DFT results

crystal & symmetry & case & method & remark & result \\
\hline
lanthanum tin oxide La6Sn3O2 & I4/mmm & +2.4% biaxial strain in the (001) plane & r2SCAN & - & unit-cell parameter a 5.038 Å; unit-cell parameter c 26.13 Å; ρ 6.115 g cm⁻³; avg. NN distance rNN 2.723 Å; minimum distance from La to its nearest neighbors 2.395 Å; d_max from La to its first coordination shell 2.579 Å \\
strontium lithium zinc antimonide Sr2LiZn2Sb3 & P63/mmc & at 0.5 GPa & r2SCAN & - & unit-cell parameter a 4.603 Å; unit-cell parameter c 23.80 Å; ρ 5.156 g cm⁻³; avg. NN distance rNN 2.874 Å; average distance from the Li site to its 3 nearest neighbors 2.658 Å \\
C26H10F4S4 & P21/c & - & r²SCAN+D3(BJ) & doubtful: two programs disagree under rVV10 & unit-cell parameter a 3.799 Å \\
intermetallic IrRu5 & Cmmm & - & r2SCAN & - & unit-cell parameter a 3.801 Å; lattice parameter b 11.39 Å; unit-cell parameter c 3.799 Å; ρ 14.08 g cm⁻³; avg. NN distance rNN 2.677 Å; minimum distance from Ru to its nearest neighbors 2.671 Å \\